According to r2SCAN+U, W2InNiO8 [P1, No. 1] has a ΔHf of -1.98 eV per atom.
According to r²SCAN, GeVO2 [R-3m, No. 166] has a ΔHf of -1.82 eV per atom.
At the r²SCAN level, CeO [Fm-3m] shows a ΔHf of -3.08 eV per atom.
At the r²SCAN level, PdTbSb2 [P4/nmm, No. 129] shows a ΔHf of -0.89 eV per atom.
At the r²SCAN level, scheelite-type samarium arsenate shows a ΔHf of -2.60 eV per atom.
At the HSE06 level, Sr6YAlB6O18 [R-3, No. 148] shows a ΔHf of -3.01 eV per atom.
Measurements on GeO2 (P42/mnm) find a formation enthalpy of -580 kJ/mol (α, tetragonal). At the r2SCAN+U level, rutile germania shows a ΔHf of -1.92 eV per atom.
According to r²SCAN, Pt5Co24 [I-43m, No. 217] has a ΔHf of -0.04 eV per atom.
According to r²SCAN, pyrochlore gadolinium hafnate has a ΔHf of -3.80 eV per atom.
At the r2SCAN+rVV10 level, InMg2AgSe4 [I-42m, No. 121] shows a ΔHf of -0.97 eV per atom.
At the r²SCAN level, Pt3Ce [Pm-3m, No. 221] shows a ΔHf of -1.01 eV per atom.
According to r²SCAN, enargite-type copper thiophosphate has a ΔHf of -0.37 eV per atom.
At the r²SCAN level, Lu5SbTe5 [C2/m] shows a ΔHf of -1.42 eV per atom.
At the r²SCAN level, Ta2Cr2O11 [R-3m, No. 166] shows a ΔHf of -2.36 eV per atom.
At the HSE06 level, AgGa(SO4)2 [C2/m] shows a ΔHf of -1.38 eV per atom.
At the r²SCAN level, ordered In0.5Ga1.5O3 [Cm, No. 8] shows a ΔHf of -1.93 eV per atom.
At the r2SCAN+rVV10 level, LiGe2Te3 [Pnma] shows a ΔHf of -0.30 eV per atom.
According to HSE06, Mg2AsN3 [Cmc21, No. 36] has a ΔHf of -0.54 eV per atom.
In experiments on CoO (Fm-3m), the formation enthalpy is -57.5 kcal/mol (291 K). According to r²SCAN, zinc-blende cobalt(II) oxide has a ΔHf of -1.12 eV per atom.
According to r2SCAN+U+rVV10, spinel nickel germanate has a ΔHf of -1.58 eV per atom.
Experimentally, Ca3UO6 (phase not stated) has a formation enthalpy of -3305.4 kJ/mol (298.15 K, solution calorimetry). According to HSE06, tricalcium uranate [P21/c, No. 14] has a ΔHf of -3.27 eV per atom.
According to r2SCAN+rVV10, SnSiSe3 [C2/m] has a ΔHf of -0.43 eV per atom.
According to HSE06, AlCdSbSe [R3m, No. 160] has a ΔHf of -0.53 eV per atom.
According to r²SCAN, Pt4Y3Ge6 [P21/m, No. 11] has a ΔHf of -0.94 eV per atom.
At the r²SCAN level, CoLaGe [P4/nmm, No. 129] shows a ΔHf of -0.60 eV per atom.
At the r2SCAN+rVV10 level, chalcopyrite ZnGeSb2 [I-42d] shows a ΔHf of -0.03 eV per atom.
According to r²SCAN, Pb4AuRb3 [Pmmn, No. 59] has a ΔHf of -0.37 eV per atom.
At the HSE06+D3 level, Ag2GeTeS2 [Cmc21, No. 36] shows a ΔHf of -0.20 eV per atom.
According to r²SCAN, Sn2Ag3Si3P6 [I-43m, No. 217] has a ΔHf of -0.17 eV per atom.
At the r2SCAN+rVV10 level, bismuth orthoborate [P21/c, No. 14] shows a ΔHf of -2.03 eV per atom.
According to r²SCAN, Pt5Lu [Cmmm, No. 65] has a ΔHf of -0.73 eV per atom.
According to r2SCAN+rVV10, NbO5As [P4/n, No. 85] has a ΔHf of -2.16 eV per atom.